Relaxed structures from a DFT study of interstitial H in amorphous In-Sn oxide (In:Sn = 5:1)

They can include metastable forms and reference structures, such as a clean host or a free molecule. Learned potentials proposed many of the starting structures, and made any amorphous part.

A periodic cell (HIn50O95Sn10, charge +1), relaxed in r2SCAN:
156
Lattice="12.6309 0 0 0 12.6309 0 0 0 12.6309" pbc="T T T"
In 8.285 1.697 0.018
In 10.135 11.376 0.094
O 8.294 10.351 0.25
In 4.934 1.514 0.391
O 2.766 1.371 0.49
O 6.689 0.487 0.705
O 1.755 4.207 0.678
O 4.522 11.283 0.665
O 2.767 8.856 0.896
In 8.26 8.178 1.035
O 6.207 8.783 0.988
O 7.733 3.453 1.086
O 10.365 8.556 1.12
O 11.843 11.866 1.128
In 6.515 11.02 1.191
O 7.405 6.201 1.326
O 9.561 0.709 1.45
In 9.321 4.932 1.543
O 4.222 6.47 1.467
In 11.392 1.734 1.587
In 3.778 4.371 1.592
O 0.463 6.443 1.552
O 11.092 3.75 2.045
O 1.628 11.82 1.995
In 2.322 7.234 2.092
In 3.377 10.464 2.226
O 4.609 2.569 2.379
In 0.432 4.398 2.502
In 2.728 1.287 2.574
O 0.707 2.097 2.674
In 11.537 7.682 2.683
In 5.934 7.261 2.821
O 10.257 6.18 2.914
Sn 12.414 11.155 2.875
O 0.229 9.245 2.984
O 7.41 11.377 3.142
O 2.415 4.702 3.213
O 7.959 8.133 3.153
O 4.073 12.399 3.275
In 6.559 3.554 3.378
O 4.997 9.046 3.401
In 9.057 0.328 3.496
O 8.48 4.478 3.517
O 10.37 11.19 3.498
O 5.242 5.295 3.555
O 7.304 1.616 3.825
O 10.864 1.58 3.79
In 8.8 9.845 4.028
O 2.825 7.369 4.051
O 2.548 10.084 4.174
In 5.958 12.461 4.326
In 10.15 3.594 4.383
O 0.058 6.825 4.361
In 8.95 6.581 4.457
O 0.352 12.256 4.455
Sn 0.182 1.748 4.644
O 12.393 3.823 4.623
O 2.306 1.527 4.795
Sn 3.395 5.518 4.77
O 10.229 8.415 4.819
In 1.213 8.552 4.885
In 2.746 11.971 4.964
In 4.336 9.023 5.352
O 6.847 3.741 5.527
O 7.186 6.773 5.525
O 8.192 0.084 5.591
O 10.284 5.404 5.707
O 4.684 11.232 5.658
O 5.478 1.171 5.944
Sn 12.426 5.509 5.872
O 7.864 9.873 5.856
O 4.196 4.149 6.02
Sn 7.471 1.955 6.059
O 9.437 2.606 6.087
O 1.811 5.599 6.144
O 4.422 6.736 6.058
O 0.025 9.71 6.145
In 3.542 2.3 6.438
In 12.227 11.773 6.428
O 12.155 1.258 6.485
In 5.991 5.323 6.497
O 2.572 8.761 6.647
Sn 10.892 8.795 6.725
O 1.96 12.044 6.856
In 7.356 8.24 7.003
O 10.426 10.829 6.968
O 5.479 9.044 7.13
In 8.419 11.35 7.143
O 12.038 7.086 7.159
O 11.868 4.362 7.529
O 9.305 7.692 7.485
In 4.923 12.101 7.541
O 1.79 2.703 7.593
In 2.78 6.861 7.568
In 10.749 2.429 7.707
In 9.94 5.689 7.829
In 1.85 10.281 8.025
O 7.41 2.134 8.06
O 3.808 1.104 8.151
O 6.817 12.071 8.24
O 7.329 5.525 8.255
In 1.338 0.869 8.526
O 0.174 11.655 8.524
O 11.492 9.044 8.713
O 10.026 0.825 8.935
In 0.853 3.998 8.934
O 4.34 6.845 8.93
O 3.83 10.829 8.911
O 9.541 3.906 8.96
O 1.369 6.03 8.96
In 4.848 8.916 9.071
Sn 12.562 7.427 9.187
O 8.899 10.936 9.25
O 12.25 2.149 9.347
O 1.627 8.653 9.273
Sn 7.394 3.664 9.352
O 7.003 8.672 9.357
O 5.334 3.866 9.49
In 11.031 10.924 9.455
In 7.99 0.528 9.571
O 10.82 6.415 9.743
In 4.063 2.176 9.901
In 7.263 6.729 10.084
O 2.677 3.788 10.303
In 3.999 5.407 10.425
O 2.052 1.104 10.49
Sn 11.035 1.245 10.743
O 7.378 2.163 10.736
Sn 8.153 9.828 10.757
In 10.434 4.556 10.874
O 7.976 4.921 10.906
O 0.01 4.331 10.973
O 4.174 9.171 11.025
O 6.445 10.995 10.994
O 4.86 0.675 11.063
O 11.775 12.053 11.101
O 10.248 9.801 11.18
In 4.068 11.369 11.154
O 0.079 7.692 11.314
O 9.192 0.152 11.403
O 5.643 6.381 11.41
In 2.01 8.815 11.381
H 6.648 11.848 11.421
O 8.402 7.901 11.474
O 2.015 10.898 11.46
O 2.727 6.721 11.671
In 1.547 2.715 11.823
O 10.121 2.694 11.787
In 10.612 7.766 11.77
In 0.866 5.824 12.135
O 12.51 1.559 12.426
O 4.828 3.714 12.474
O 10.367 5.799 12.528
In 1.022 12.352 12.484
In 6.619 4.814 12.556
In 4.643 7.886 12.584

A periodic cell (HIn50O95Sn10, charge +1), relaxed in HSE06:
156
Lattice="12.6309 0 0 0 12.6309 0 0 0 12.6309" pbc="T T T"
In 8.287 1.705 0.007
In 10.122 11.382 0.057
O 8.296 10.356 0.243
In 4.93 1.533 0.382
O 2.762 1.347 0.493
O 6.682 0.499 0.679
O 1.772 4.192 0.677
O 4.535 11.254 0.684
O 2.771 8.854 0.906
In 8.265 8.178 1.031
O 6.214 8.781 0.993
O 7.782 3.472 1.057
O 10.367 8.508 1.095
O 11.824 11.771 1.106
In 6.528 11.033 1.185
O 7.406 6.21 1.333
O 9.578 0.731 1.446
O 4.229 6.467 1.459
In 11.379 1.781 1.576
In 3.8 4.367 1.604
In 9.339 4.94 1.55
O 0.503 6.432 1.552
O 11.137 3.785 2.014
O 1.592 11.807 2.009
In 2.356 7.229 2.09
In 3.347 10.476 2.219
O 4.58 2.547 2.376
In 0.467 4.376 2.498
In 2.726 1.291 2.576
In 11.572 7.648 2.628
O 0.705 2.085 2.682
In 5.952 7.256 2.81
O 10.247 6.206 2.912
Sn 12.367 11.146 2.88
O 0.185 9.248 3.007
O 7.97 8.15 3.149
O 7.38 11.396 3.148
O 2.432 4.687 3.213
O 4.046 12.394 3.285
In 6.585 3.565 3.403
O 4.99 8.986 3.433
In 9.05 0.341 3.486
O 8.509 4.466 3.515
O 5.257 5.282 3.535
O 10.33 11.197 3.492
O 7.303 1.62 3.821
O 10.854 1.61 3.777
In 8.777 9.854 4.046
O 2.792 7.343 4.054
O 2.549 10.078 4.167
In 5.934 12.481 4.313
In 10.155 3.603 4.413
O 0.036 6.841 4.378
O 0.301 12.247 4.449
In 8.978 6.606 4.468
Sn 0.162 1.734 4.637
O 12.396 3.817 4.623
O 2.284 1.503 4.806
Sn 3.394 5.508 4.766
O 10.185 8.432 4.872
In 1.204 8.557 4.877
In 2.74 11.956 4.97
In 4.338 9.023 5.365
O 6.855 3.732 5.528
O 7.22 6.761 5.538
O 8.232 0.107 5.594
O 10.303 5.407 5.709
O 4.675 11.237 5.669
O 5.503 1.164 5.93
Sn 12.436 5.509 5.866
O 7.859 9.892 5.879
O 4.199 4.122 5.979
Sn 7.48 1.951 6.062
O 9.441 2.613 6.098
O 1.814 5.593 6.135
O 4.421 6.703 6.054
O 0.015 9.694 6.147
In 3.524 2.296 6.43
In 12.233 11.759 6.434
O 12.153 1.253 6.48
In 5.999 5.318 6.475
O 2.57 8.753 6.647
Sn 10.89 8.789 6.741
O 1.934 12.027 6.846
In 7.369 8.239 6.994
O 10.437 10.823 6.985
O 5.48 9 7.13
In 8.443 11.369 7.14
O 12.014 7.066 7.176
O 11.893 4.358 7.524
In 2.784 6.852 7.55
O 9.302 7.683 7.513
In 4.949 12.104 7.541
O 1.811 2.705 7.633
In 10.748 2.45 7.707
In 10.017 5.713 7.836
In 1.871 10.285 8.027
O 3.835 1.104 8.116
O 7.413 2.167 8.052
O 6.844 12.102 8.225
O 7.223 5.518 8.275
In 1.295 0.877 8.515
O 0.173 11.653 8.525
O 11.497 9.034 8.715
O 10.017 0.861 8.932
O 1.366 6.041 8.937
O 4.295 6.865 8.946
O 3.847 10.824 8.902
In 0.861 4.006 8.954
O 9.537 3.959 8.95
In 4.851 8.916 9.073
Sn 12.579 7.436 9.2
O 12.236 2.157 9.345
Sn 7.363 3.682 9.349
O 1.608 8.688 9.292
O 8.906 10.94 9.253
O 6.997 8.672 9.361
O 5.306 3.836 9.529
In 11.034 10.904 9.454
In 8 0.561 9.556
O 10.854 6.423 9.759
In 4.014 2.162 9.879
In 7.247 6.735 10.083
O 2.671 3.81 10.337
O 2.052 1.15 10.441
In 4.007 5.41 10.422
Sn 11.03 1.241 10.727
O 7.403 2.176 10.721
Sn 8.154 9.826 10.746
In 10.441 4.552 10.868
O 7.948 4.931 10.889
O 0.015 4.338 10.98
O 4.172 9.178 11.03
O 6.453 10.988 10.992
O 4.819 0.679 11.068
O 11.757 12.058 11.082
O 10.24 9.791 11.172
In 4.069 11.368 11.18
O 0.089 7.683 11.322
O 9.19 0.167 11.397
O 5.636 6.385 11.413
In 2.017 8.818 11.387
H 6.662 11.841 11.403
O 8.394 7.911 11.464
O 2.023 10.905 11.5
O 2.732 6.731 11.67
In 1.551 2.691 11.836
O 10.146 2.688 11.769
In 10.609 7.752 11.751
In 0.899 5.814 12.13
O 12.519 1.525 12.443
O 4.872 3.716 12.522
O 10.324 5.793 12.505
In 0.987 12.313 12.533
In 6.64 4.828 12.559
In 4.654 7.894 12.586

A periodic cell (HIn50O95Sn10, charge +1), relaxed in r2SCAN:
156
Lattice="12.6309 0 0 0 12.6309 0 0 0 12.6309" pbc="T T T"
In 8.391 1.779 0.033
In 10.189 11.244 0.103
O 8.323 10.291 0.34
In 4.858 1.642 0.359
O 6.678 0.472 0.532
O 2.714 1.392 0.471
O 1.767 4.241 0.684
O 4.609 11.258 0.683
O 2.774 8.887 0.86
In 8.338 8.126 1.041
O 6.234 8.688 0.962
O 7.69 3.455 1.12
O 10.442 8.618 1.056
O 11.803 11.954 1.153
O 7.426 6.184 1.35
In 6.533 10.839 1.261
In 9.347 4.912 1.547
O 0.487 6.467 1.544
O 4.203 6.499 1.474
O 9.514 0.862 1.56
In 11.415 1.723 1.616
In 3.791 4.408 1.635
O 1.618 11.824 1.946
O 11.119 3.767 2.057
In 2.323 7.303 2.088
In 3.36 10.497 2.192
O 4.589 2.538 2.331
In 0.452 4.413 2.509
In 2.7 1.296 2.56
In 11.567 7.7 2.638
O 0.706 2.105 2.69
O 10.18 6.301 2.826
In 5.946 7.265 2.793
Sn 12.418 11.177 2.857
O 0.244 9.264 2.967
O 7.956 8.175 3.144
O 7.392 11.399 3.143
O 2.425 4.643 3.253
O 4.046 12.413 3.251
In 6.611 3.575 3.38
O 5.007 9.056 3.359
In 9.065 0.36 3.548
O 8.537 4.474 3.527
O 5.242 5.261 3.498
O 10.373 11.213 3.505
O 7.259 1.617 3.811
O 10.891 1.593 3.851
O 2.828 7.36 4.047
In 8.815 9.867 4.033
O 2.553 10.076 4.144
O 0.055 6.813 4.333
In 5.932 12.492 4.305
In 10.165 3.578 4.439
O 0.373 12.265 4.443
In 8.965 6.607 4.453
O 12.41 3.83 4.64
Sn 0.198 1.763 4.677
O 2.311 1.535 4.804
Sn 3.401 5.508 4.776
O 10.234 8.426 4.819
In 1.211 8.548 4.879
In 2.737 11.966 4.944
In 4.338 9.024 5.314
O 6.864 3.755 5.527
O 7.197 6.778 5.519
O 8.205 0.121 5.586
O 4.68 11.237 5.617
O 10.297 5.417 5.685
O 5.459 1.18 5.94
Sn 12.433 5.517 5.875
O 7.908 9.905 5.87
O 4.211 4.152 6.039
O 4.437 6.735 6.032
Sn 7.443 1.963 6.102
O 9.417 2.616 6.139
O 1.818 5.604 6.14
O 0.016 9.708 6.112
In 3.538 2.303 6.441
In 12.251 11.761 6.417
O 12.167 1.248 6.521
In 6.008 5.332 6.52
O 2.579 8.768 6.629
Sn 10.895 8.797 6.724
O 1.962 12.037 6.837
In 7.381 8.264 6.989
O 10.447 10.842 6.984
O 12.074 7.105 7.142
O 5.487 9.04 7.08
In 8.452 11.403 7.151
O 11.848 4.366 7.527
O 9.322 7.666 7.466
In 4.92 12.092 7.506
O 1.791 2.715 7.605
In 2.786 6.869 7.556
In 10.702 2.372 7.765
In 9.928 5.656 7.818
In 1.894 10.3 8.031
O 3.782 1.078 8.139
O 7.363 2.089 8.091
O 6.808 12.073 8.184
O 7.355 5.475 8.258
In 1.294 0.879 8.513
O 0.189 11.646 8.517
O 11.504 9.049 8.709
In 0.831 4.01 8.927
O 1.375 6.036 8.95
O 4.362 6.817 8.895
O 3.879 10.811 8.89
O 9.961 0.772 9.012
O 9.547 3.886 8.977
In 4.879 8.891 9.026
Sn 12.58 7.439 9.173
O 8.882 10.909 9.24
O 7.018 8.624 9.305
O 1.659 8.661 9.257
O 12.211 2.15 9.36
Sn 7.407 3.591 9.378
In 11.012 10.938 9.432
O 5.344 3.829 9.524
O 10.83 6.421 9.733
In 7.848 0.296 9.78
In 4 2.175 9.866
In 7.297 6.697 10.062
O 2.664 3.811 10.299
In 4.025 5.393 10.409
O 2.002 1.15 10.479
Sn 11.026 1.199 10.776
O 7.411 2.097 10.782
Sn 8.074 9.837 10.769
In 10.454 4.564 10.868
O 7.98 4.879 10.914
O 0.024 4.364 10.98
O 4.257 9.159 10.998
O 6.612 11.206 10.983
O 4.831 0.746 11.095
O 10.209 9.794 11.14
In 4.306 11.336 11.144
O 11.842 12.01 11.091
O 0.103 7.718 11.295
In 2.056 8.874 11.347
O 5.666 6.371 11.386
O 2.179 10.948 11.443
O 9.286 0.135 11.532
O 8.388 7.896 11.466
O 2.764 6.756 11.636
In 10.614 7.768 11.705
O 10.155 2.718 11.791
In 1.502 2.763 11.818
In 0.909 5.866 12.123
H 6.581 0.052 12.276
O 12.498 1.562 12.421
In 1.087 12.39 12.392
O 4.81 3.788 12.484
O 10.338 5.818 12.514
In 6.629 4.837 12.56
In 4.642 7.853 12.552

A periodic cell (HIn50O95Sn10, charge +1), relaxed in HSE06:
156
Lattice="12.6309 0 0 0 12.6309 0 0 0 12.6309" pbc="T T T"
In 8.386 1.801 0.028
In 10.197 11.228 0.055
In 4.81 1.638 0.339
O 8.337 10.293 0.337
O 2.654 1.329 0.435
O 6.654 0.506 0.506
O 1.784 4.219 0.679
O 4.615 11.243 0.7
O 2.782 8.87 0.881
In 8.355 8.138 1.039
O 10.46 8.588 1.016
O 6.244 8.699 0.965
O 7.738 3.492 1.121
In 6.547 10.849 1.237
O 11.764 11.935 1.151
O 7.44 6.204 1.359
O 0.54 6.459 1.542
O 4.229 6.485 1.464
O 9.503 0.939 1.581
In 11.404 1.753 1.611
In 9.39 4.924 1.555
In 3.823 4.388 1.655
O 11.178 3.796 2.005
O 1.574 11.806 1.95
In 2.38 7.272 2.098
In 3.322 10.504 2.175
O 4.466 2.463 2.291
In 2.66 1.254 2.533
In 0.491 4.381 2.492
In 11.621 7.672 2.565
O 0.696 2.085 2.699
O 10.182 6.348 2.813
In 5.98 7.253 2.78
Sn 12.361 11.182 2.861
O 0.188 9.286 2.992
O 7.98 8.199 3.136
O 7.35 11.422 3.14
O 2.439 4.67 3.24
O 4.005 12.39 3.259
In 6.7 3.615 3.406
O 5.012 8.975 3.4
In 9.048 0.383 3.54
O 8.611 4.48 3.535
O 5.276 5.215 3.453
O 10.324 11.227 3.501
O 7.249 1.636 3.806
O 10.887 1.622 3.854
O 2.804 7.335 4.064
In 8.786 9.883 4.054
O 2.558 10.064 4.133
In 5.897 12.517 4.28
O 0.039 6.84 4.352
O 0.324 12.254 4.44
In 10.185 3.579 4.496
In 9.011 6.638 4.462
O 12.423 3.826 4.641
Sn 0.183 1.747 4.68
O 2.28 1.504 4.817
Sn 3.397 5.494 4.783
O 10.184 8.453 4.885
In 1.203 8.561 4.868
In 2.729 11.944 4.952
In 4.344 9.021 5.327
O 6.9 3.756 5.534
O 7.239 6.761 5.524
O 8.236 0.146 5.585
O 4.672 11.241 5.629
O 10.325 5.425 5.691
O 5.481 1.174 5.92
Sn 12.45 5.523 5.867
O 7.89 9.927 5.892
O 4.224 4.111 5.98
O 4.443 6.689 6.035
Sn 7.444 1.958 6.11
O 1.825 5.594 6.142
O 0.007 9.691 6.122
O 9.423 2.611 6.161
In 3.521 2.29 6.424
In 12.254 11.744 6.423
O 12.17 1.239 6.529
In 6.024 5.323 6.502
O 2.58 8.76 6.629
Sn 10.894 8.791 6.747
O 1.937 12.016 6.827
In 7.395 8.258 6.975
O 10.452 10.837 7.005
O 5.489 8.986 7.082
In 8.467 11.422 7.146
O 12.045 7.082 7.165
O 11.877 4.364 7.519
In 2.795 6.867 7.544
O 9.318 7.66 7.503
In 4.948 12.095 7.506
O 1.816 2.717 7.644
In 10.69 2.391 7.784
In 10.019 5.688 7.828
In 1.916 10.305 8.036
O 3.812 1.077 8.099
O 7.361 2.132 8.081
O 6.835 12.111 8.176
O 7.244 5.467 8.288
In 1.236 0.892 8.494
O 0.186 11.645 8.517
O 11.51 9.041 8.714
In 0.842 4.021 8.936
O 1.376 6.049 8.928
O 4.32 6.837 8.918
O 3.9 10.803 8.879
O 9.948 0.801 9.026
O 9.543 3.947 8.966
In 4.886 8.887 9.031
Sn 12.602 7.451 9.187
O 8.885 10.925 9.249
O 7.014 8.624 9.31
O 1.645 8.693 9.275
O 12.187 2.163 9.364
Sn 7.372 3.607 9.38
In 11.015 10.924 9.425
O 5.312 3.797 9.563
In 7.872 0.307 9.781
In 3.951 2.159 9.838
O 10.868 6.431 9.751
In 7.282 6.699 10.065
O 2.66 3.826 10.325
O 1.983 1.181 10.425
In 4.036 5.389 10.41
Sn 11.016 1.198 10.777
O 7.432 2.098 10.765
Sn 8.071 9.832 10.754
In 10.461 4.561 10.862
O 7.949 4.882 10.905
O 0.032 4.372 10.982
O 4.257 9.162 11.005
O 6.615 11.188 10.99
O 4.783 0.74 11.09
O 10.202 9.779 11.12
O 11.827 12.009 11.078
In 4.304 11.329 11.163
O 0.118 7.707 11.302
O 5.662 6.372 11.393
In 2.067 8.868 11.358
O 9.291 0.148 11.55
O 8.382 7.906 11.457
O 2.18 10.942 11.482
O 2.774 6.76 11.639
In 10.614 7.754 11.68
In 1.486 2.747 11.812
O 10.154 2.72 11.766
In 0.945 5.854 12.119
H 6.563 0.09 12.254
O 12.482 1.546 12.417
In 1.067 12.378 12.408
O 4.859 3.782 12.534
O 10.306 5.815 12.49
In 6.65 4.857 12.576
In 4.659 7.858 12.557

A periodic cell (HIn50O95Sn10, charge -1), relaxed in r2SCAN:
156
Lattice="12.6309 0 0 0 12.6309 0 0 0 12.6309" pbc="T T T"
In 4.742 7.829 0.006
In 10.068 11.491 0.028
In 8.386 1.764 0.125
O 0.273 1.33 0.224
In 5.176 1.833 0.193
O 8.309 10.375 0.304
O 3.16 1.941 0.67
O 1.648 4.189 0.737
O 4.397 11.341 0.66
O 6.724 0.641 0.762
In 6.457 11.167 0.946
O 11.901 11.264 0.885
O 7.999 3.616 0.965
O 2.866 8.763 0.985
O 6.187 8.896 1.033
In 8.242 8.309 1.097
O 10.344 8.521 1.115
O 7.464 6.337 1.325
O 9.708 0.603 1.391
In 11.4 1.903 1.474
In 3.728 4.244 1.52
O 4.383 6.376 1.497
In 9.383 5.112 1.566
O 0.5 6.46 1.605
O 1.611 11.751 1.954
O 11.084 3.835 2.137
In 2.452 7.072 2.112
O 5.206 2.967 2.231
In 3.409 10.384 2.29
In 2.528 0.983 2.355
In 0.476 4.432 2.623
In 11.618 7.717 2.635
O 0.776 2.146 2.722
Sn 12.389 11.157 2.784
O 10.288 6.311 2.943
In 5.98 7.355 2.981
O 0.223 9.277 3.076
O 7.412 11.537 3.092
O 2.513 4.814 3.208
O 7.965 8.283 3.197
O 4.012 12.39 3.26
In 9.107 0.38 3.501
O 8.418 4.788 3.526
O 5.031 9.141 3.533
O 10.376 11.25 3.48
In 6.578 3.766 3.57
O 10.923 1.604 3.772
O 5.299 5.538 3.847
O 8.057 2.16 3.886
O 2.87 7.395 4.104
In 8.778 9.976 4.135
In 9.929 3.523 4.305
O 2.549 10.085 4.258
O 0.075 6.795 4.367
O 0.342 12.229 4.41
In 5.943 12.338 4.361
In 8.963 6.695 4.494
Sn 0.206 1.743 4.626
O 12.447 3.796 4.652
O 2.308 1.504 4.862
Sn 3.476 5.567 4.872
In 1.201 8.532 4.9
O 10.193 8.505 4.854
In 2.693 12 5.008
O 5.603 1.51 5.346
In 4.262 9.002 5.45
O 7.141 6.976 5.492
O 8.088 0.178 5.613
O 10.294 5.372 5.62
O 6.925 3.951 5.694
O 4.629 11.333 5.659
Sn 12.398 5.459 5.857
O 7.811 10.187 5.944
Sn 7.493 2.083 6.072
O 4.206 4.186 6.143
O 9.452 2.714 6.194
O 1.783 5.546 6.159
O 0.025 9.627 6.232
In 3.741 2.227 6.308
O 4.378 6.817 6.263
In 12.246 11.693 6.41
O 12.283 1.199 6.492
In 6.085 5.538 6.718
O 2.519 8.713 6.701
Sn 10.842 8.779 6.766
In 7.348 8.476 6.947
O 10.414 10.811 6.898
O 1.881 11.945 6.921
O 11.972 7.013 7.15
O 5.394 9.407 7.29
O 9.258 7.663 7.406
In 8.511 11.693 7.359
O 11.809 4.245 7.526
In 10.805 2.268 7.613
In 9.904 5.623 7.698
In 2.59 6.794 7.659
In 4.915 11.606 7.678
O 4.216 0.955 7.89
O 2.103 2.516 7.982
O 7.297 1.973 8.086
In 1.755 10.152 8.107
O 7.939 5.049 8.222
O 6.437 7.161 8.33
O 10.042 0.35 8.549
O 6.747 11.966 8.454
In 1.19 0.703 8.6
O 0.11 11.49 8.602
O 11.401 8.941 8.772
In 0.784 3.839 9.003
O 1.173 5.859 8.987
O 8.789 10.348 9.036
In 4.89 8.558 9.135
O 3.661 10.693 9.074
O 3.922 6.727 9.168
Sn 12.418 7.28 9.196
O 12.165 1.972 9.29
O 1.523 8.45 9.256
Sn 7.444 3.445 9.401
O 5.373 3.854 9.371
In 10.854 10.883 9.377
In 3.916 2.169 9.54
O 9.645 3.035 9.458
O 10.691 6.162 9.643
In 7.502 6.609 9.968
H 6.664 8.946 9.955
In 6.863 0.315 10.242
Sn 10.468 1.263 10.359
O 2.678 3.66 10.419
O 1.934 0.849 10.593
In 4.085 5.246 10.603
Sn 8.028 9.883 10.815
O 4.786 0.723 10.898
O 8.091 4.83 10.902
O 7.111 2.248 11.03
O 12.607 4.146 11.029
In 10.419 4.418 10.97
O 11.469 12.261 11.021
O 4.164 9.037 11.06
O 8.876 0.181 11.222
O 10.186 9.889 11.193
O 6.412 11.105 11.235
In 4.009 11.263 11.186
O 5.78 6.437 11.333
O 12.612 7.571 11.291
O 8.426 7.898 11.372
In 2.043 8.583 11.354
O 1.933 10.659 11.425
O 2.647 6.57 11.831
In 10.57 7.838 11.787
In 1.583 2.595 11.905
O 10.35 2.48 12.029
In 0.709 12.11 12.092
In 0.717 5.728 12.195
O 4.868 3.963 12.316
O 10.534 5.804 12.511
In 6.716 4.931 12.586

A periodic cell (HIn50O95Sn10, charge -1), relaxed in HSE06:
156
Lattice="12.6309 0 0 0 12.6309 0 0 0 12.6309" pbc="T T T"
In 10.05 11.504 0.026
In 8.387 1.769 0.107
In 5.185 1.853 0.174
O 0.316 1.323 0.283
O 8.306 10.365 0.317
O 6.715 0.642 0.715
O 3.188 1.931 0.685
O 1.689 4.179 0.728
O 4.408 11.295 0.67
O 8.041 3.626 0.922
In 6.46 11.167 0.94
O 11.872 11.322 0.903
O 2.875 8.743 1.001
O 6.195 8.858 1.046
In 8.266 8.3 1.111
O 10.361 8.498 1.09
O 7.494 6.333 1.315
O 9.692 0.627 1.396
In 11.389 1.907 1.458
In 3.76 4.249 1.514
O 4.382 6.376 1.48
In 9.409 5.105 1.561
O 0.535 6.434 1.593
O 1.588 11.704 1.987
O 11.136 3.847 2.101
In 2.473 7.058 2.122
O 5.26 3.019 2.216
In 2.475 0.934 2.301
In 3.385 10.368 2.298
In 0.52 4.388 2.613
In 11.661 7.679 2.579
O 0.802 2.139 2.754
Sn 12.351 11.15 2.793
O 10.265 6.357 2.913
In 5.972 7.393 2.946
O 0.17 9.278 3.092
O 7.369 11.563 3.109
O 2.54 4.822 3.193
O 7.957 8.307 3.201
O 3.959 12.391 3.261
In 9.096 0.394 3.515
O 8.455 4.782 3.523
O 10.332 11.253 3.476
In 6.597 3.807 3.571
O 5.002 9.137 3.551
O 10.922 1.631 3.757
O 5.32 5.591 3.846
O 8.056 2.171 3.897
O 2.849 7.388 4.109
In 8.757 9.986 4.168
In 9.937 3.524 4.322
O 2.529 10.075 4.269
In 5.875 12.34 4.331
O 0.056 6.809 4.372
O 0.294 12.225 4.41
In 8.981 6.709 4.483
Sn 0.196 1.738 4.635
O 12.458 3.8 4.647
O 2.276 1.475 4.921
Sn 3.486 5.573 4.862
In 1.179 8.531 4.904
O 10.139 8.52 4.92
In 2.655 11.987 5.014
O 5.619 1.479 5.352
O 7.199 6.975 5.527
In 4.243 9.005 5.462
O 8.166 0.202 5.631
O 10.305 5.389 5.622
O 6.893 3.94 5.681
O 4.599 11.342 5.668
Sn 12.401 5.463 5.853
O 7.811 10.2 5.979
Sn 7.505 2.083 6.051
O 4.182 4.161 6.09
O 1.783 5.565 6.141
O 9.451 2.749 6.201
O 0.01 9.623 6.24
In 3.75 2.21 6.281
O 4.388 6.797 6.262
In 12.242 11.688 6.431
O 12.248 1.189 6.479
In 6.115 5.555 6.69
O 2.51 8.696 6.707
Sn 10.838 8.78 6.798
O 1.849 11.927 6.926
In 7.361 8.481 6.96
O 10.424 10.808 6.951
O 11.968 7.013 7.154
O 5.383 9.402 7.292
In 8.515 11.714 7.375
O 11.824 4.242 7.511
O 9.26 7.686 7.474
In 10.8 2.277 7.608
In 2.6 6.777 7.648
In 9.901 5.644 7.691
In 4.914 11.614 7.681
O 4.208 0.964 7.874
O 7.297 2.008 8.048
O 2.094 2.499 8.034
In 1.756 10.146 8.108
O 7.945 5.052 8.209
O 6.443 7.168 8.332
O 10.033 0.373 8.547
O 6.738 12.002 8.452
In 1.172 0.7 8.629
O 0.112 11.484 8.626
O 11.408 8.928 8.796
In 0.776 3.836 9.001
O 1.179 5.851 8.968
In 4.894 8.549 9.13
O 8.785 10.4 9.073
O 3.653 10.713 9.077
O 3.917 6.728 9.163
Sn 12.426 7.266 9.191
O 12.147 1.975 9.284
O 1.511 8.458 9.263
Sn 7.451 3.447 9.381
O 5.381 3.853 9.369
In 10.853 10.871 9.383
In 3.95 2.191 9.508
O 9.645 3.041 9.463
O 10.72 6.132 9.624
In 7.493 6.609 9.965
H 6.67 8.946 9.957
In 6.853 0.294 10.264
Sn 10.452 1.263 10.343
O 2.714 3.639 10.441
O 1.868 0.817 10.63
In 4.103 5.243 10.593
Sn 8.038 9.875 10.827
O 4.766 0.722 10.889
O 8.067 4.829 10.873
O 7.123 2.231 10.992
O 0 4.146 11.03
In 10.438 4.409 10.96
O 11.448 12.267 11.016
O 4.162 9.036 11.051
O 8.877 0.186 11.231
O 10.182 9.892 11.206
O 6.425 11.089 11.242
In 3.992 11.256 11.198
O 5.777 6.439 11.334
O 12.612 7.541 11.286
O 8.436 7.9 11.347
In 2.043 8.582 11.339
O 1.931 10.649 11.479
O 2.658 6.58 11.806
In 10.572 7.827 11.77
In 1.609 2.576 11.912
O 10.365 2.466 12.009
In 0.674 12.116 12.059
In 0.765 5.715 12.181
O 4.902 3.967 12.316
O 10.494 5.797 12.482
In 6.742 4.941 12.578
In 4.74 7.833 12.627
